Calculated properties

Compound	Symmetry	Case	Method	Remark	Result
ruthenium aluminide (RuAl)	Pm-3m	[1-11] step on the (110) surface, unreconstructed, one layer high, from the vicinal (6 5 -1) surface with terraces 13.4 Å wide	LDA on rescaled PBEsol geometries	the same calculation in r2SCAN+rVV10 missed its lab check	formation energy per step-edge period 829 meV; step line energy 161.6 meV/Å
Ru	P63/mmc	step along [-12-10] (that of faces tilted towards (0001)) on the (10-11) surface, unreconstructed, terrace ending in a close pair of planes, one layer high, from the vicinal (20-23) surface with terraces 10.8 Å wide, lowest-energy edge termination in PBEsol, whose least coordinated atom is Ru with 7 neighbours	LDA on rescaled PBEsol geometries	the same calculation in r2SCAN+rVV10 missed its lab check; depends on the convention for the terraces' area, here their perpendicular projection	formation energy per step-edge period 423 meV; step line energy 158.3 meV/Å
NiSi2	-	open step along [11-2] on the (111) surface, fluorite structure, unreconstructed, terrace ending in a whole Si-Ni-Si layer, one layer high, from the vicinal (021) surface with terraces 3.8 Å wide, third lowest-energy edge termination in PBEsol at midway chemical potentials, whose least coordinated atom is Si with 4 neighbours, stoichiometric	LDA on rescaled PBEsol geometries	the same calculation in r2SCAN+rVV10 missed its lab check	formation energy per step-edge period 1569 meV; step line energy 238.8 meV/Å
nickel monoaluminide (NiAl)	Pm-3m	step (edge ∥ [011]) on the (100) surface (Al termination), unreconstructed, one layer high, from the vicinal (5 -1 1) surface with terraces 10.1 Å wide, third lowest-energy edge termination in PBEsol at midway chemical potentials, whose least coordinated atom is Al with 4 neighbours, with 1 more Al atom per period than the crystal and its terraces would have	GGA-PBEsol	the same calculation in r2SCAN+rVV10 missed its lab check	step energy per repeat unit at the midpoint of the pure-element chemical potential limits 1307 meV; E_step per unit length (μ midway between the pure-element limits) 322.8 meV/Å; step formation energy per period in the Ni-rich limit (μ_Ni of pure Ni) 1986 meV; step formation energy per period in the Al-rich limit (μ_Al of pure Al) 628 meV
TiN	Fm-3m	B step (close-packed, with a triangular microfacet) on the N-ended (111) surface, unreconstructed, one layer high, from the vicinal (221) surface with terraces 8.6 Å wide, lowest-energy edge termination in PBEsol at midway chemical potentials, whose least coordinated atom is N with 3 neighbours, with 0.67 fewer N atoms per period than the crystal and its terraces would have	GGA-PBEsol	the same calculation in r2SCAN+rVV10 missed its lab check; the unreconstructed terrace may be unstable against steps	step energy per repeat unit at the midpoint of the pure-element chemical potential limits -601 meV; E_step per unit length (μ midway between the pure-element limits) -202.0 meV/Å; step formation energy per period in the Ti-rich limit (μ_Ti of pure Ti) -1897 meV; step formation energy per period in the N-rich limit (μ_N of pure N) 694 meV
molybdenum disilicide (MoSi2)	-	[1-10] step on the (110) surface, C11b structure, unreconstructed, one layer high, from the vicinal (1 1 -1) surface with terraces 7.8 Å wide, lowest-energy edge termination in PBEsol at midway chemical potentials, whose least coordinated atom is Si with 5 neighbours, with 1 more Si atom per period than the crystal and its terraces would have	LDA on rescaled PBEsol geometries	the same calculation in r2SCAN+rVV10 missed its lab check; not converged with the slab's thickness or the k-mesh	step energy per repeat unit at the midpoint of the pure-element chemical potential limits 123 meV; E_step per unit length (μ midway between the pure-element limits) 27.3 meV/Å; step formation energy per period in the Mo-rich limit (μ_Mo of pure Mo) 559 meV; step formation energy per period in the Si-rich limit (μ_Si of pure Si) -313 meV
iridium (Ir)	Fm-3m	non-close-packed step running along [11-2] on the (111) surface, unreconstructed, one layer high, from the vicinal (243) surface with terraces 8.1 Å wide	RPBE on rescaled PBEsol geometries	the same calculation in r2SCAN+rVV10 missed its lab check	formation energy per step-edge period 1149 meV; step line energy 241.4 meV/Å
aluminum (Al)	Fm-3m	[011] step on the (100) surface, unreconstructed, one layer high, from the vicinal (11 -1 1) surface with terraces 15.6 Å wide	r2SCAN+rVV10 on rescaled PBEsol geometries	this method missed its lab check; not converged with the slab's thickness or the k-mesh	formation energy per step-edge period 155 meV; step line energy 55.1 meV/Å
Mo	Im-3m	step along [1-10] on the (110) surface, unreconstructed, one layer high, from the vicinal (9 9 -2) surface with terraces 14.1 Å wide	GGA-PBEsol	the same calculation in r2SCAN+rVV10 missed its lab check	formation energy per step-edge period 813 meV; step line energy 183.7 meV/Å
cobalt disilicide (CoSi2)	-	close-packed A-step edge (square microfacet) on the (111) face, fluorite structure, unreconstructed, terrace ending in a whole Si-Co-Si layer, one layer high, from the vicinal (113) surface with terraces 5.4 Å wide, lowest-energy edge termination in PBEsol at midway chemical potentials, whose least coordinated atom is Si with 5 neighbours, with 1 more Si atom per period than the crystal and its terraces would have	r2SCAN+rVV10 on rescaled PBEsol geometries	this method missed its lab check	step energy per repeat unit at the midpoint of the pure-element chemical potential limits 923 meV; E_step per unit length (μ midway between the pure-element limits) 245.9 meV/Å; step formation energy per period in the Co-rich limit (μ_Co of pure Co) 1247 meV; step formation energy per period in the Si-rich limit (μ_Si of pure Si) 598 meV
copper (Cu)	Fm-3m	[010] step on the (100) surface, unreconstructed, one layer high, from the vicinal (501) surface with terraces 8.9 Å wide	RPBE on rescaled PBEsol geometries	the same calculation in r2SCAN+rVV10 missed its lab check	formation energy per step-edge period 233 meV; step line energy 63.3 meV/Å